Computed values

1. elementary step CH3C(O)CHC(CH2)O* + O* → CH2C(O)CHC(CH2)O* + OH* on Ru(10-15): RPBE//rev-vdW-DF2 activation barrier with respect to the separately adsorbed reactants 1.66 eV